Simulation summary

- MgCdSSe [P4/mmm], (110) slab, slab thickness = 16.3 Å: r2SCAN ionisation energy 5.1 eV
- ZrO2 (zirconium oxide), (110) film, about 7 Å thick, with selenium in place of the outermost oxygen: PBEsol ionisation energy 4.6 eV
- NaO2 (sodium hyperoxide) [Pa-3], (110) slab, slab thickness = 7.7 Å: rVV10 ionisation energy 3.9 eV
- Ca2RuH6 [Fm-3m], (111) slab, slab thickness = 4.1 Å: HSE06 ionisation energy 4.6 eV
- SrCuMnSe3 [Cmcm], (110) surface, 3.7 Å film: PBEsol ionisation energy 4.7 eV
- Sr2Ca2SbBiO [I4mm], (100) slab, slab thickness = 9.5 Å: r²SCAN+rVV10 ionisation energy 2.7 eV
- FrCdP [P4/nmm], (101) surface, 8.0 Å film: N12-SX ionisation energy 3.5 eV
- GaAl2P3 [P31m], (10-10) slab, slab thickness = 11.6 Å: r2SCAN ionisation energy 5.9 eV
- BaCoF6 [R-3m], (11-20) slab, slab thickness = 10.9 Å: r²SCAN+rVV10 ionisation energy 8.7 eV
- Pt4S3Se5, sheet: r2SCAN (remark: doubtful) ionisation energy 6.0 eV
- KAsF6 (potassium hexafluoroarsenate(V)) [C2/m], (010) slab, slab thickness = 15.4 Å: PBEsol ionisation energy 9.6 eV
- Rb2PdN2O4Cl2 [Cmce], (100) slab, slab thickness = 7.6 Å: HSE06 ionisation energy 6.2 eV
- BaTeI [Immm], (010) surface, 16.2 Å film: r2SCAN ionisation energy 4.9 eV
- CdHgS2 [Pna21], (100) slab, slab thickness = 14.3 Å: TASK ionisation energy 5.9 eV
- NaCaP [F-43m], (110) slab, slab thickness = 4.7 Å: HSE06 ionisation energy 4.0 eV
- AlB2PAs2 [Imm2], (100) slab, slab thickness = 5.3 Å: HSE12s ionisation energy 5.8 eV
- Hf5S5Se3Te2 [Cm], sheet, 2-layer slab: rVV10 (remark: doubtful) ionisation energy 5.1 eV
- FeC6Sn2N6 [P-3], sheet, 2-layer slab: revTPSS ionisation energy 5.4 eV
- ZnInAsTe [R3m], (11-20) slab, slab thickness = 8.6 Å: LDA ionisation energy 5.2 eV
- TlHfS2Cl [P21/m], (001) slab, slab thickness = 8.4 Å: LDA ionisation energy 6.3 eV
- BiAsSe [Pnma], (110) slab, slab thickness = 5.2 Å: r²SCAN+D3(BJ)-ATM+SOC ionisation energy 4.5 eV
- MoSTe [Imm2], sheet, 2-layer slab: r²SCAN+rVV10 ionisation energy 5.2 eV
- MgPbF6 [R-3], (11-20) slab, slab thickness = 8.0 Å: HSE12 ionisation energy 11.2 eV
- Pb5SnS4Se2 [P-3m1], (10-10) slab, slab thickness = 3.6 Å: r2SCAN ionisation energy 4.3 eV
- VOBr2 [Immm], sheet, 1 layer: r²SCAN+D3(BJ) ionisation energy 6.7 eV
- MgVI4 [P2/m], sheet, 2-layer slab: HISS ionisation energy 7.1 eV
- In2GaAl2As5 [C2], (100) slab, slab thickness = 18.5 Å: r²SCAN+rVV10 ionisation energy 4.9 eV
- Ba2SeTe [R-3m], (11-20) slab, slab thickness = 19.0 Å: vdW-DF3-opt2 ionisation energy 4.2 eV
- K2VBr6 [C2/m], (001) surface, 17.8 Å film: HSE06 ionisation energy 6.8 eV
- CaB2C2 [I4/mcm], (100) surface, 10.7 Å film: r2SCAN ionisation energy 5.2 eV
- Sr2SiO4 (distrontium silicate) [Fddd], (010) slab, slab thickness = 7.6 Å: PBEsol ionisation energy 5.0 eV
- BeZnSe2 [Pmn21], (110) surface, 10.2 Å film: HLE17 ionisation energy 6.5 eV